DFT results

When Cr4Sn3(CPO4)(PO4)7 [Cm] is calculated with r2SCAN+U (remark: the magnetic order is undecided), the magnetization M is 0.29 Bohr magnetons per atom. We ran r2SCANh on monoclinic Zn$_{15}$NiO$_{16}$ [Cm] (remark: the magnetic order is undecided) and found that its highest magnetic moment on any atom is 1.66 μB, its μ$_{0M}$ is 0.06 T and its energy advantage of parallel spin alignment over the best alternative arrangement is 0.0 meV per magnetic atom. When the (112) face of orthorhombic La$_2$In$_3$Sn$_3$ [Pmmm] is calculated with r²SCAN (remark: on (112), C next to In, O to In and La), the energy barrier for CO$_2$ dissociation from the molecularly adsorbed state (r²SCAN) is 0.72 eV, the E$_a$(CO$_2$(g) dissociative adsorption, r2SCAN) is 0.40 eV and the energy of the CO$_2$ dissociation transition state with the r2SCAN functional is 0.40 eV. We ran r²SCAN on rhombohedral LiMoN$_2$ [R3m] (remark: the magnetic order is undecided) and found that its highest magnetic moment on any atom is 0.12 μB, its μ$_{0M}$ is 0.09 T, its abs((N_↑ − N_↓)/(N_↑ + N_↓)) at E$_F$ is 32 % and its energy advantage of parallel spin alignment over the best alternative arrangement is 2 meV per magnetic atom. We ran GGA-PBEsol on Sc2TiPt3 [Immm] and found that its theoretical density is 11.64 g/cm^3, its decomposition energy ΔE$_d$ (compound minus competing phases) is 3 meV atom⁻¹ and its DOS(E$_F$) is 0.47 per eV per atom. We ran r²SCAN on the (01$\bar{1}$2) face of rhombohedral CrB$_2$ [R$\bar{3}$m] and found that its γ$_{surf}$ is 2.77 J/m^2. We ran r2SCAN+U on rhombohedral Ni$_{16}$Sn$_{15}$SiO$_{48}$ [R3] and found that its highest magnetic moment on any atom is 1.72 μB, its μ$_{0M}$ is 0.00 T and its energy advantage of parallel spin alignment over the best alternative arrangement is -2 meV per magnetic atom. We ran RPBE on the (121) face of orthorhombic Ca$_3$Mg$_4$In$_4$ [Immm] and found that its DFT-RPBE OH adsorption energy is -1.74 eV, its adsorption energy of atomic chlorine at the GGA-RPBE level is -2.12 eV and its DFT-RPBE adsorption energy of atomic chlorine minus that of OH is -0.382 eV. We ran r2SCAN+rVV10 on Bi4HgSe7 [C2/m] and found that its G-modulus is 17 GPa and its Young's modulus E is 45 GPa. When tetragonal Sr$_3$SnO$_5$ [I4/mcm] is calculated with r2SCAN+rVV10, the bulk modulus K is 79 GPa. We ran GGA-PBEsol on the (021) face of ε-Ag$_3$Sn [Pmmn] and found that its work function φ is 4.43 eV. We ran r²SCAN on monoclinic Ni$_{27}$Si$_{36}$C [Cm] (no spin) and found that its volume is 12.7 A^3/atom. We ran r2SCAN+rVV10 on Li2Gd2Sb2Se9 [Pbam] and found that its G-modulus is 17 GPa and its Young's modulus E is 44 GPa. When interstitial H in Bi2GeS4 [R-3m] is calculated with r2SCAN+rVV10, against HSE06's band edges, the deepest defect transition level, from the nearer of the VBM and CBM is 0.01 eV, the position of the defect's donor level below E$_{CBM}$ is 0.01 eV, the acceptor level position above E$_v$ is 1.22 eV and the formation energy of H_i⁺ at the VBM is 0.08 eV. We ran r²SCAN on monoclinic Pd$_5$Ge [C2/m] and found that its theoretical density is 11.18 g/cm^3, its decomposition energy ΔE$_d$ (compound minus competing phases) is -14 meV atom⁻¹, its cohesive energy (E$_{coh}$) is 4.37 eV/atom and its DOS(E$_F$) is 0.48 per eV per atom. When Li3Cu13 [Amm2] is calculated with r²SCAN, the E$_f$ is -0.01 eV/atom. When the (010) face of monoclinic LiCu$_6$Al$_3$ [P2$_1$/m] (slab: large) is calculated with the study of adsorption in BEEF-vdW (on RPBE's structures), the BEEF-vdW ensemble spread of the S* binding energy is 0.16 eV. When the neutral Va$_{Cd}$ defect in pyrite-type CdSe$_2$ (Cd-rich) is calculated with r2SCAN+rVV10, the defect formation energy is 2.00 eV. When the (211) surface of Ta2WGa2 [P4/mbm] is calculated with r²SCAN, the γ$_{surf}$ is 2.16 J/m^2. We ran r²SCAN on pyrite CoS$_2$ and found that its theoretical density is 4.84 g/cm^3, its decomposition energy ΔE$_d$ (compound minus competing phases) is -30 meV atom⁻¹, its cohesive energy (E$_{coh}$) is 3.98 eV/atom and its DOS(E$_F$) is 0.32 per eV per atom. In experiments on CoS2 (Pa-3), the density is 4.8213 g/cm³ (cattierite, X-ray density). When triclinic Zn$_{15}$BeTa$_8$N$_{24}$ [P1] is calculated with r2SCANh, the calculated band gap including spin-orbit coupling is 3.44 eV, the theoretical density is 7.75 g/cm^3 and the decomposition energy ΔE$_d$ (compound minus competing phases) is 13 meV atom⁻¹. We ran r²SCAN on hexagonal MoP and found that its E$_f$ is -0.71 eV/atom. When Mg2PbSnP4 [I-4] is calculated with HSE06 with spin-orbit coupling, the calculated E$_g$ is 1.47 eV. We ran r²SCAN on the (111) face of tetragonal ZrPt$_2$Cu [P4/mmm] (slab: large) and found that its adsorption energy E$_{ads}$ of H at the r2SCAN level is -0.38 eV, its CO adsorption energy using the regularized-restored SCAN (r²SCAN) functional is -1.145 eV and its atomic hydrogen adsorption energy minus CO adsorption energy from the r²SCAN meta-GGA is 0.77 eV.